Compound	System	Theory	Remark	Result
clean Si(001)-2×1	reaction GeH4(g) → GeH3* + H* (dissociative adsorption) at neighbouring atoms of two dimers in one row (bare Ge and bare Ge), 2.36 nm² cell	transition-state theory on r2SCAN+rVV10	this method missed its lab check on barriers; a state with two lone dangling bonds may have a lower, spin-polarized form	base-10 logarithm of the rate constant (s⁻¹) at 800 °C, with the adsorbed state as the initial state 9.4; base-10 logarithm of the rate constant (s⁻¹) at 1000 °C, with the adsorbed state as the initial state 9.8
clean (110) surface of InP	reaction AsH2C(CH3)3(g) → AsHC(CH3)3* + H* (dissociative adsorption; AsHC(CH3)3 goes to the In atom and H to the P atom) at two top atoms that surface each other across a trough (bare In and bare P), 1.47 nm² supercell	transition-state theory on HSE06-D3(BJ)//r2SCAN+rVV10	r2SCAN+rVV10 missed its lab check on barriers	log_10 k(400 °C) for barrier crossing by the adsorbed reactant (k in s⁻¹) 9.9; log_10 k(550 °C) for barrier crossing by the adsorbed reactant (k in s⁻¹) 10.5; log_10 k(700 °C) for barrier crossing by the adsorbed reactant (k in s⁻¹) 10.8
α-cristobalite SiO2(101) with 4.9 single silanols per nm²	reaction O-SiMe2(NMe2)* + H2O + H2O → O-SiMe2(OH)* + HNMe2 + H2O (co-reactant's ligand exchange; following O-H* + SiMe2(NMe2)2 → O-SiMe2(NMe2)* + HNMe2; the grafted Si is bonded to one O of the surface), 1.63 nm² cell	transition-state theory on rev-vdW-DF2//r2SCAN+rVV10	r2SCAN+rVV10 missed its lab check on barriers	base-10 logarithm of the rate constant (s⁻¹) at 100 °C, with the adsorbed state as the initial state 2.5; base-10 logarithm of the rate constant (s⁻¹) at 200 °C, with the adsorbed state as the initial state 4.6; base-10 logarithm of the rate constant (s⁻¹) at 300 °C, with the adsorbed state as the initial state 6.0; base-10 logarithm of the rate constant (s⁻¹) at 400 °C, with the adsorbed state as the initial state 7.0
OH-terminated α-Al$_{2}$O$_{3}$(0001) with a bridging-OH coverage of 15.3 per nm²	reaction Ru(chd)(CO)3 → Ru(chd)(CO)2* + CO (neutral ligand's displacement; chd = 1,3-cyclohexadiene), 1.37 nm² surface cell	transition-state theory on ωB97M-V//r2SCAN+rVV10	not checked against measurements; a higher saddle may lie on the way; a lower path may exist; the saddle may be that of another motion	base-10 logarithm of the rate constant (s⁻¹) at 100 °C, with the adsorbed state as the initial state -12.3; base-10 logarithm of the rate constant (s⁻¹) at 200 °C, with the adsorbed state as the initial state -6.8; base-10 logarithm of the rate constant (s⁻¹) at 300 °C, with the adsorbed state as the initial state -3.2; base-10 logarithm of the rate constant (s⁻¹) at 400 °C, with the adsorbed state as the initial state -0.7
otherwise H-covered 4H-SiC(000-1)	reaction C2H5* → H* + C2H4(g) (β-hydride elimination; the group's β H atom goes to the C atom that bore the alkyl) at two neighbouring top atoms (C-C2H5 and C-H), 0.98 nm² cell	transition-state theory on ωB97M-V//r2SCAN+rVV10	not checked against measurements; a lower path may exist	log10 of the rate constant in s⁻¹ at 1100 °C -0.9; log10 of the rate constant in s⁻¹ at 1350 °C 1.5; log10 of the rate constant in s⁻¹ at 1600 °C 3.4
amorphous InGaZnO$_{4}$ with 6.9×10¹⁴ OH/cm²	reaction O-H* + AlMe3 → O-AlMe2* + CH4 (first ligand exchange), 1.16 nm² surface cell	transition-state theory on RPBE//r2SCAN+rVV10	r2SCAN+rVV10 missed its lab check on barriers; one patch of a glass that a learned potential made	base-10 logarithm of the rate constant (s⁻¹) at 100 °C, with the adsorbed state as the initial state 7.2; base-10 logarithm of the rate constant (s⁻¹) at 200 °C, with the adsorbed state as the initial state 8.3; base-10 logarithm of the rate constant (s⁻¹) at 300 °C, with the adsorbed state as the initial state 9.1; base-10 logarithm of the rate constant (s⁻¹) at 400 °C, with the adsorbed state as the initial state 9.6
2×1-reconstructed Si(100) with each dimer atom terminated by one H	reaction Si-H* + AlEt3 → Si-AlEt2* + C2H6 (ligand exchange on a hydrogen-ended surface), 1.18 nm² surface cell	transition-state theory on ωB97M-V//r2SCAN+rVV10	not checked against measurements	base-10 logarithm of the rate constant (s⁻¹) at 100 °C, with the adsorbed state as the initial state -2.6; base-10 logarithm of the rate constant (s⁻¹) at 200 °C, with the adsorbed state as the initial state 0.6; base-10 logarithm of the rate constant (s⁻¹) at 300 °C, with the adsorbed state as the initial state 2.7; base-10 logarithm of the rate constant (s⁻¹) at 400 °C, with the adsorbed state as the initial state 4.1
H-terminated Si(001)-(2×1) apart from the reaction site, with one Sn atom in the nearest equivalent top-layer site not bonded to the reaction site	reaction SiH2Cl2(g) → SiH2Cl* + Cl* (dissociative adsorption) at the two atoms of one dimer (bare Si and bare Si), 2.36 nm² surface cell	transition-state theory on r2SCAN+rVV10	this method missed its lab check on barriers	base-10 logarithm of the rate constant (s⁻¹) at 800 °C, with the adsorbed state as the initial state 11.6; base-10 logarithm of the rate constant (s⁻¹) at 1000 °C, with the adsorbed state as the initial state 11.6